formula & system & method & remark & ¹⁷O quadrupolar coupling constant C_Q [MHz] & asymmetry η$_{Q}$ of the quadrupole coupling tensor \\
\hline
amorphous-phase InGaZnO$_{4}$ & O atom (bonded to 2 Ga and 1 Zn; 2.83 Å from the defect) at an O vacancy holding two H (charge +2; as one H on metal and a hydroxyl; the missing O was bonded to 1 In, 1 Ga and 1 Zn; nearest metals Ga at 1.8 Å, In at 2.4 Å, Zn at 2.5 Å, Zn at 3.0 Å and Ga at 3.6 Å) & r²SCAN & such values missed their lab check; a learned potential made the glass & 4.81 & 0.57 \\